Simulation summary

## single Au atom adsorbed on a suspended 2H-MoTe2 monolayer
HSE06 results
remark: such sites, shapes and spins missed their lab check
Δz of Au above the outermost atomic plane (q = 0): 2.10 Å
Bader charge of Au for the defect in charge state 0: -0.20 e
net magnetic moment from spin at q = -1: 0.0 μB
d(Au–Te) to the nearest neighbour at q = -1: 2.98 Å
Δz of Au above the outermost atomic plane (q = -1): 2.20 Å
Bader charge of Au for the defect in charge state -1: -0.46 e